Within LDA, a rutile cell of 16 TiO₂ formula units in which carbon replaces 1 of the titanium atoms (stress-free, space group Cm) (remark: not checked against measurements) is found to have a computed band gap of 2.0 eV.
Within r2SCAN+rVV10, antipolar orthorhombic (Pbca) HfO₂ doped with 12.5 cat.% Sc, charge-compensated by oxygen vacancies on 3.12% of the O sites (clamped to the polar phase's (001) plane at -2% biaxial strain, in its own lowest orientation, one quasi-random Hf28Sc4O62 cell) (remark: not checked against measurements) is found to have a computed band gap (counting any defect levels) of 4.2 eV.